Computed values

PBEsol+D3 run on alpha-Ga2O3 in R-3c, (0001) surface, 9.0 Å film finished: calculated band gap = 2.86 eV; vs experimental value: bulk Ga2O3 (α, corundum, R-3c): band gap 5.1 eV
HSE run on MoSi2-type Au2Al in I4/mmm, As substituting for Al, 1 in 9 finished: substitution energy E_sub = 1.92 eV